compound  symmetry  method  result
RuTi2V3  R-3m  r2SCAN  ε″ (interband, 0.5 eV) 70; ε″ (interband, 0.75 eV) 63; ε″ (interband, 1 eV) 47; ε″ (interband, 1.25 eV) 48; ε″ (interband, 1.5 eV) 52; ε″ (interband, 2 eV) 32
Au4TiZn5  P4/mmm  r2SCAN  ε″ (interband, 3 eV) 11; ε″ (interband, 5 eV) 5.5